Calculations on PtSi (I4/mmm) with r2SCAN meta-GGA yield a magnetic moment of 0.00 Bohr magnetons per atom. Calculations on Ba2HfO4 (I4/mmm) with HSE06 hybrid DFT yield a mean atomic volume of 16.7 Å³/atom.